In the lab, RhTe2 (P-3m1) shows a density of 8.26 g/cm³ (X-ray density). According to r²SCAN+rVV10, CdI2-type RhTe2 has a ρ_calc of 8.26 g/cc, an energy above the lowest-energy combination of other phases of 38 meV per atom, a cohesive energy per atom of 4.05 eV atom⁻¹ and a DOS at the Fermi level of 0.53 per eV per atom.

According to r²SCAN+rVV10, orthorhombic CdMg2SeS2 in Cmc21 has a ρ_calc of 3.45 g/cc, an energy above the lowest-energy combination of other phases of 59 meV per atom and a cohesive energy per atom of 3.62 eV atom⁻¹.

At the r2SCAN level, KNi2Ge2 in I4/mmm shows a ρ_calc of 4.95 g/cc, an energy above the lowest-energy combination of other phases of 104 meV per atom, a cohesive energy per atom of 3.75 eV atom⁻¹ and a DOS at the Fermi level of 0.52 per eV per atom.

According to r2SCAN, orthorhombic ZnGeN2 has a ρ_calc of 6.05 g/cc, an energy above the lowest-energy combination of other phases of -231 meV per atom and a cohesive energy per atom of 4.04 eV atom⁻¹.